Computed values

* white tin (Sn), (1 1 0) facet, 16.5 Å thick layer: DFT-PBEsol surface energy per unit area 0.67 J m-2 [lab value: Sn (I41/amd): mean surface energy = 0.685 J/m² (in Sn vapour, wire stretching)]